Simulation summary

According to ωB97M-V//ωB97X-D3(BJ), gaseous IrOBr3 (name: tribromooxoiridium) has a Br 4p weight in the excess-electron MO of the relaxed anion of 27 %, an O 2p weight in the excess-electron MO of the relaxed anion of 23 % and a root-mean-square (RMS) radius of the orbital occupied by the extra electron in the geometry-optimized anion of 1.8 Å.